Computed values

formula  symmetry  system  theory  remark  result
C28H16S2  P21/c, monoclinic  at 4.5 GPa  r2SCAN  -  calculated lowest direct bandgap 1.991 eV
CsTaBr3  P63/mmc, hexagonal  -  mBEEF  doubtful: the k-mesh, or the interpolation on it, may be too coarse  electronic density of states near the Fermi level (within about 0.2 eV) 0.339 states/eV per atom
TaPt6Sn  P4/mmm  -  OFR2  -  average volume per atom 15.9 Å^3/atom
La2DyAg  I4/mmm  -  HSE12  -  electronic density of states near the Fermi level (within about 0.2 eV) 0.830 states/eV per atom; near-EF spin polarization 5.54 %; largest on-site spin moment 5.187 Bohr magnetons
MnBiNO  P4/nmm  at 12 GPa  BLYP  -  electronic density of states near the Fermi level (within about 0.2 eV) 0.918 states/eV per atom; near-EF spin polarization 9.88 %; largest on-site spin moment 1.854 Bohr magnetons
PtPd2NiGe4  Pm, monoclinic  -  PBEsol  -  electronic density of states near the Fermi level (within about 0.2 eV) 0.287 states/eV per atom
Y2TiIrSi2  P-4m2, tetragonal  -  HSE06  -  magnetization M 0.24 μ_B/atom
MnGa2BiO8  Cmmm, orthorhombic  on the lattice of MnGa2SbO8  r2SCAN  -  calculated band gap 0.00 eV